Calculated properties

According to vdW-DF, orthorhombic CoSbO4(110) (space group Imma) (6.3-Å-thick slab) has an ionization energy of 6.02 eV.
At the GGA-PBE level, the (110) surface of rock-salt PbSe (space group Fm-3m) (17.6 Å film) shows an ionization energy of 4.66 eV.
At the r2SCAN+rVV10 level, a 2D slab of BiSbTe3 shows an ionization energy of 5.29 eV.
According to GGA-PBE, trigonal KAgIn2Se2(11-20) (space group P-3m1) (8.1-Å-thick slab) has an ionization energy of 3.92 eV.
According to LDA, trigonal GeSiCSn(11-20) (space group P3m1) (3.7-Å-thick slab) has an ionization energy of 5.00 eV.
At the GGA-PBE level, the (100) surface of Sr2CoReO6 (space group I4/m) (11.2 Å film) (remark: not the ground state; doubtful) shows an ionization energy of 4.04 eV.
At the PBE+D3(BJ) level, a 2D slab of monoclinic Hf3ZrS5Se3 (space group Pm) (layer number N = 1) shows an ionization energy of 5.84 eV.
According to PBE0@PBE, a 2D slab of HfZrPtS6 has an ionization energy of 7.19 eV.